Simulation summary

Q: What does r²SCAN+U+rVV10 give for CsTl2TiI6 in P1?
A: The saturation magnetization is 0.027 T.

Q: What does r2SCAN give for Np3P4 in #220?
A: The saturation magnetization is 0.73 T.

Task: estimate the r2SCAN result for TiVC2 in P63/mmc.
Answer: saturation magnetization 0.19 T and spin polarization at the Fermi level 37 %

Q: What does r2SCAN give for Y4Pd in #122?
A: The saturation magnetization is 0.15 T and the spin polarization at the Fermi level is 31 %.

Q: What does r2SCAN give for Ni3In2Te2 in #166?
A: The saturation magnetization is 0.029 T and the spin polarization at the Fermi level is -8 %.

Task: estimate the r2SCAN result for CoFe2Se4 in #8.
Answer: saturation magnetization 0.097 T and spin polarization at the Fermi level 70 %

Q: What does r²SCAN+rVV10 give for EuAtCl in #62?
A: The saturation magnetization is 0.87 T.

Q: What does r²SCAN+U give for Cs2Sr2PuO6 in C2/m?
A: The saturation magnetization is 0.099 T.

Q: What does r²SCAN+rVV10 give for Rb2U3SnS8 in #160?
A: The saturation magnetization is 0.15 T.

Task: estimate the r²SCAN+U+rVV10 result for KSrTiBr6 in Cc.
Answer: saturation magnetization 0.042 T

Task: estimate the r²SCAN+U result for Cs2MnO4 in Cc.
Answer: saturation magnetization 0.078 T

Q: What does r²SCAN+U give for BiCu3Ni4O12 in Im-3?
A: The saturation magnetization is 0.25 T and the spin polarization at the Fermi level is 100 %.